Computed values

compound; system; theory; remark; d_min(Al_ads-O_surf) [Å]; largest Al-C bond length change, adsorbed minus free molecule [Å]
AlEt3 adsorbed on aminated monoclinic HfO2(001), with 3.8 bridging NH2 and 3.8 bridging OH per nm²; undissociated, 0.95 molecules/nm²; r²SCAN+rVV10; the surface is metastable, as it has a lower form; 1.92; 0.051